Calculated properties

crystal	symmetry	system	theory	a_iso(¹¹B) [MHz]	dipolar hyperfine coupling T of ¹¹B (A∥ = a_iso + 2T) [MHz]	e²qQ/h for ¹¹B [MHz]	Voronoi spin population of the atom [electrons]
BN	F-43m, #216	Mg_B–Be_B complex, charge -1, spin 1/2, about Cs symmetry, nucleus: B with 4 N at 1.53 to 1.57 Å, 2.75 Å from the atom with the most spin, mean of 2 alike	PBEsol on HSE06 geometries	-4.60	0.64	-0.38	-0.002